Computed values

| Crystal | System | Functional | Remark | Final-state Bader charge of Ti, including the core-hole charge [e] |
|---|---|---|---|---|
| clean (101) face of TiO2 in the anatase structure | surface Ti atom (bonded to 5 O, and to F of the adsorbate; 0.8 Å below the adsorbate-free surface's top heavy atom; one of 2 alike) beside intact adsorbed hexafluorobutadiene, coverage 0.86 per nm² | r2SCAN on r2SCAN+rVV10 geometries | at best metastable, as a reacted form is lower; less sure, as electrons probably drifted into a level that the hole pulls down | 2.08 |